DFT results

Sr3Ir8B6 in Fmmm
functional: r²SCAN
density of states at the Fermi energy including spin-orbit interaction: 0.20 per eV per atom

TaPt9Al2 in P4/mmm
functional: r²SCAN
density of states at the Fermi energy including spin-orbit interaction: 0.39 per eV per atom
E_coh with spin-orbit coupling: 5.82 eV atom⁻¹

La3NiPt8 in Cm
functional: r²SCAN
density of states at the Fermi energy including spin-orbit interaction: 0.61 per eV per atom
E_coh with spin-orbit coupling: 5.66 eV atom⁻¹

YIr3Zn2 in P6/mmm
functional: r²SCAN
density of states at the Fermi energy including spin-orbit interaction: 0.80 per eV per atom
E_coh with spin-orbit coupling: 4.83 eV atom⁻¹

Ba2NiIrSi2 in P-4m2
functional: r²SCAN+rVV10
density of states at the Fermi energy including spin-orbit interaction: 0.44 per eV per atom

Hf6Co5Ir in Immm
functional: r²SCAN
density of states at the Fermi energy including spin-orbit interaction: 0.39 per eV per atom
E_coh with spin-orbit coupling: 6.01 eV atom⁻¹

Pd12SnSb3 in P4/mmm
functional: r²SCAN
density of states at the Fermi energy including spin-orbit interaction: 0.64 per eV per atom

Na2AgNpS4 in P2/m
functional: r²SCAN
density of states at the Fermi energy including spin-orbit interaction: 0.20 per eV per atom

Y6Ru5Au in Immm
functional: r²SCAN
density of states at the Fermi energy including spin-orbit interaction: 0.51 per eV per atom

Hg2GaBr in P21/m
functional: r²SCAN+rVV10
density of states at the Fermi energy including spin-orbit interaction: 0.13 per eV per atom

Cs3Pb2CuCl9 in P-3m1
functional: r²SCAN+rVV10
density of states at the Fermi energy including spin-orbit interaction: 0.13 per eV per atom

Pt7GaGe2 in I4/mmm
functional: r²SCAN
density of states at the Fermi energy including spin-orbit interaction: 0.44 per eV per atom

SnBiSb2 in R-3m
functional: r²SCAN+rVV10
density of states at the Fermi energy including spin-orbit interaction: 0.59 per eV per atom

Li3Pb2NpSe6 in C2/m
functional: r²SCAN+rVV10
density of states at the Fermi energy including spin-orbit interaction: 0.31 per eV per atom

Ca4BiAs2 in I-42d
functional: r²SCAN+rVV10
density of states at the Fermi energy including spin-orbit interaction: 0.52 per eV per atom

Ag2Au5Zn4 in P-1
functional: r²SCAN
density of states at the Fermi energy including spin-orbit interaction: 0.26 per eV per atom

Zn11AlSn in C2/m
functional: r²SCAN
density of states at the Fermi energy including spin-orbit interaction: 0.28 per eV per atom

InNb6Te3Se5 in P-6
functional: r²SCAN
density of states at the Fermi energy including spin-orbit interaction: 0.29 per eV per atom

Au2Zn in Cmcm
functional: r²SCAN
density of states at the Fermi energy including spin-orbit interaction: 0.23 per eV per atom

BaPt2In5 in Immm
functional: r²SCAN
density of states at the Fermi energy including spin-orbit interaction: 0.29 per eV per atom

Sc2FeIr9 in P4/mmm
functional: r²SCAN
density of states at the Fermi energy including spin-orbit interaction: 0.88 per eV per atom
E_coh with spin-orbit coupling: 6.31 eV atom⁻¹

TaVAl2 in I4/mmm
functional: r²SCAN
density of states at the Fermi energy including spin-orbit interaction: 0.45 per eV per atom
E_coh with spin-orbit coupling: 5.10 eV atom⁻¹

HfNiPdZn in F-43m
functional: r²SCAN
density of states at the Fermi energy including spin-orbit interaction: 0.54 per eV per atom

Au3Zn4 in R-3m
functional: r²SCAN
density of states at the Fermi energy including spin-orbit interaction: 0.27 per eV per atom